Computed values

monoclinic CuAgGa₂Br₈ (space group C2), at 3 gigapascals; PBEsol; static relative permittivity 6
cubic YInF₆ (space group Fm-3m); PBEsol; static relative permittivity 6
rhombohedral RbRhSe₂ (space group R-3m); PBEsol (remark: doubtful); static relative permittivity 15
Cs2KRhCl6 (space group Fm-3m); r2SCAN; static relative permittivity 6
Li2PtO3 (space group C2/m); r2SCAN+D3(BJ)-ATM; static relative permittivity 17
triclinic Mg₂Si₃GeO₁₀ (space group P-1); r2SCAN; static relative permittivity 8
Na2MgHgF6 (space group R3), -1% uniaxial strain along [1-100]; PBEsol; static relative permittivity 7
monoclinic CsK₂Rb₂F₅ (space group C2/m), uniaxial [001] strain of -3%, laterally clamped; PBEsol; static relative permittivity 7
tetragonal Li₃TaO₄ (space group I-42m), in the Li₃VO₄ lattice; r2SCAN; static relative permittivity 6
cubic NaAg₃ZrSe₄ (space group P-43m), -1% (111) biaxial strain; r2SCAN; static relative permittivity 7
orthorhombic Al₃P₂Sb (space group Imm2); PBEsol (remark: doubtful); static relative permittivity 12
hexagonal SrPdO₃ (space group P6₃mc); PBEsol; static relative permittivity 16
ZnTe (space group F-43m), +1.6% uniaxial strain along [111]; r2SCAN; static relative permittivity 11; vs experiment: unstrained ZnTe (zincblende, F-43m): static permittivity 10.4
orthorhombic Ca₄SSe₃ (space group Cmmm), -3.6% (001) biaxial strain; PBEsol; static relative permittivity 12
cubic CdSnF₆ (space group Fm-3m), at 16 gigapascals; r2SCAN; static relative permittivity 8
rhombohedral MgZnSe₂ (space group R3m); PBEsol; static relative permittivity 9
monoclinic RbAsCl₂F₂ (space group C2); PBEsol; static relative permittivity 7
Cs3K2AgSb2 (space group R-3m); PBEsol; static relative permittivity 14
orthorhombic InAl₃P₃As (space group Pmm2), +1.5% (001) biaxial strain, out-of-plane dimension fixed; r2SCAN; static relative permittivity 11
orthorhombic K₂AgF₃ (space group Immm); r2SCAN; static relative permittivity 8
LiTl2AlF6 (space group Fm-3m); PBEsol (remark: doubtful: two programs disagree under PBEsol); static relative permittivity 25
cubic Sr₃AsBr₃ (space group Pm-3m); PBEsol; static relative permittivity 11
Mg2BiSbO6 (space group R-3); r2SCAN+D3(BJ); static relative permittivity 23
K2Li2ThO4 (space group C2/m), -1.5% biaxial strain in the (001) plane; PBEsol; static relative permittivity 10